First-principles data

1. vacuum-separated HfO2 (010) slab containing 6 cation planes and constructed from the non-centrosymmetric orthorhombic structure (space group Pca2_1), polar axis c, with 1 × (3 O replaced by 2 N) on each face per 26 Å² cell: r2SCAN on r2SCAN+rVV10 geometries (remark: not checked against measurements) surface energy σ (mean of both faces, relative to the crystal and free NH3 and H2O at 0 K) 5.2 J m-2, formation energy relative to bulk monoclinic P21/c and gas-phase NH3 and H2O at 0 K 1474.6 meV per cation, energy of the uncleaved crystal above the bulk monoclinic phase (space group P21/c) 61.7 meV per cation, total energy change from the clean film per replacement of 3 O by 2 N, with NH3 uptake and H2O release (exothermic if negative) 5.060 eV, absolute value of the vacuum-level discontinuity across the film 0.00 eV
2. freestanding (010)-oriented monoclinic ZrO2 (P21/c) thin film with a thickness of 6 cation layers, with 1 × (O replaced by 2 Cl) on each face per 27 Å² cell: LDA on r2SCAN+rVV10 geometries (remark: not checked against measurements) surface energy σ (mean of both faces, relative to the crystal and free HCl and H2O at 0 K) 1.0 J m-2, formation energy relative to bulk monoclinic P21/c and gas-phase HCl and H2O at 0 K 267.5 meV per cation, reaction energy ΔE_r of the pristine film with HCl, releasing H2O, per O replaced by 2 Cl (negative if favourable) -1.038 eV, absolute value of the vacuum-level discontinuity across the film 0.00 eV
3. vacuum-separated Hf0.5Zr0.5O2 (100) slab containing 8 cation planes and constructed from the non-centrosymmetric orthorhombic structure (space group Pca2_1), polar axis c, Hf and Zr in alternate planes, bare: PBEsol in Quantum ESPRESSO on r2SCAN+rVV10 geometries (remark: not checked against measurements) surface energy σ (mean of both faces) 1.5 J m-2